r2SCAN+rVV10 with HSE06 band edges run on monoclinic SrAl4O7(100) on a rhombohedral Sb2TeSe2(0001) substrate finished: E_v(film) - E_v(substrate) = -1.86 eV, E_c(film) - E_c(substrate) = 3.23 eV
r2SCAN+rVV10 run on tetragonal Hf2Ge(112) on cubic NiAl(111) finished: interfacial work of separation = 3.60 J/m2, minimum interfacial distance = 2.34 Å, work function of the film minus that of the substrate = -0.72 eV
r2SCAN+rVV10 run on hexagonal SrPd5(10-10) on rhombohedral Ni3Se2(10-11) finished: interfacial work of separation = 1.95 J/m2, minimum interfacial distance = 2.33 Å, work function of the film minus that of the substrate = 0.66 eV
DFT (r2SCAN) run on crystalline V3ZrC4 on an a-Al2O3 substrate (remark: a learned potential made the glass; this method failed its lab check) finished: effective gate work function φ_m,eff = 4.126 eV
r2SCAN with hybrid band edges run on a-Si0.6Ba0.4O1.6/GaN stack (remark: a learned potential made the glass; this method failed a lab check: barrier for electrons) finished: conduction band discontinuity (insulator minus the semiconductor) = 2.474 eV
DFT (r2SCAN) run on amorphous Zr0.8Y0.2O1.9 on Si (remark: a learned potential made the glass; this method failed its lab check) finished: density of the dielectric = 5.352 g/cm³, ε_inf (insulator) = 4.465
r2SCAN+rVV10 with HSE06 band edges run on I41/amd HfSiO4(100) on P42/mnm TiO2(110) finished: E_v(film) - E_v(substrate) = -1.63 eV, E_c(film) - E_c(substrate) = 2.29 eV
r2SCAN+rVV10 run on rhombohedral Sb(0001) on rhombohedral Bi2Se3(0001) (remark: this method failed a lab check: work of separation) finished: interfacial work of separation = 0.39 J/m2
r2SCAN+rVV10 run on Pd(001) bonded to SrO(110) (remark: this method failed a lab check: a work of adhesion's change between two substrates) finished: interfacial work of separation = 1.57 J/m2, work of adhesion (limited to the metal's work of cohesion) = 1.57 J/m2, equilibrium contact angle = 104 degrees
a dielectric-dependent hybrid with spin–orbit coupling run on Ba0.5Ca0.5Zr0.75Sn0.25O3/LaScO3 heterostructure, pseudomorphic on LaInO3(001) (remark: this method failed a lab check: barrier for electrons) finished: E_c(second layer) - E_c(first layer) = 0.616 eV
r2SCAN+rVV10 run on hexagonal ScB2(0001) on cubic CoAl2O4(111) (remark: this method failed a lab check: work of separation) finished: interfacial work of separation = 2.38 J/m2
r2SCAN with HSE06 band edges run on Sc5Si3/Si(100) Schottky contact, with interfacial Ba (remark: this method failed its lab check) finished: Schottky barrier height for electrons = 0.11 eV, Schottky barrier height for holes = 1.01 eV
dielectric-dependent hybrid r2SCAN run on MgGeAs2 (space group I-42d) finished: theoretical SOC-corrected band gap = 1.71 eV
DFT (r2SCAN) run on RhGa on diamond(001) finished: interfacial energy = 4.05 J/m2
r2SCAN+rVV10 run on hexagonal Re(10-10) on tetragonal InGaP2(001) [zincblende (100)] (remark: this method failed a lab check: work of separation) finished: interfacial work of separation = 2.98 J/m2
r2SCAN+rVV10 run on α-Ga(001) on cubic K2PdCl6(111) finished: minimum interfacial distance = 2.29 Å, interface dipole potential = -1.66 eV
r2SCAN with HSE06 band edges run on Hf2Ga3/ZnO(10-10) Schottky contact (remark: this method failed its lab check) finished: Schottky barrier height for electrons = -0.45 eV, Schottky barrier height for holes = 2.95 eV
r2SCAN+rVV10 with HSE06 band edges run on 1L-GaS contacted by NbS2 (remark: this method failed a lab check: a barrier's change between two contacts, against spectra) finished: Schottky barrier height for electrons = 2.417 eV, Schottky barrier height for holes = 0.858 eV
r2SCAN+rVV10 run on cubic SrTiO3(100) on hexagonal WS2(0001) finished: interfacial work of separation = 0.47 J/m2, minimum interfacial distance = 2.83 Å, interface dipole potential = 0.24 eV
r2SCAN+rVV10 with HSE06 band edges run on cubic PbS(100) on an orthorhombic Sb2Se3(100) substrate finished: E_v(film) - E_v(substrate) = 1.04 eV
r2SCAN+rVV10 with HSE06 band edges run on hexagonal TaB2(0001) contact to palmierite-type Ba3P2O8(0001) (remark: this method failed a lab check: a barrier's change between two metals on one substrate) finished: Schottky barrier height for electrons = 6.19 eV, Schottky barrier height for holes = 0.87 eV
r2SCAN+rVV10 run on P-4m2 InGaSb2(100) [zincblende (110)] on Fd-3m C(110) finished: minimum interfacial distance = 1.99 Å
r2SCAN+rVV10 run on β-BaCu4S3(010) on InSe(0001) (P6_3/mmc) finished: interfacial work of separation = 0.35 J/m2, minimum interfacial distance = 3.43 Å, interface dipole potential = -1.17 eV
r2SCAN+rVV10 run on Pmmn Ag3Sn(100) on P-3m1 HfTe2(0001) finished: interfacial work of separation = 0.51 J/m2, minimum interfacial distance = 3.03 Å, work function of the film minus that of the substrate = -0.29 eV